Calculated properties

Stillinger-Weber (force field) gives Zn5S2Te3 (space group I-4m2, No. 119) a Voigt–Reuss–Hill shear modulus of 25.42 GPa, an E_VRH of 68.72 GPa, an elastic tensor component C11 of 143.8 GPa, an elastic tensor component C12 of 53.08 GPa, an elastic tensor component C13 of 57.91 GPa and an elastic tensor component C33 of 87.78 GPa.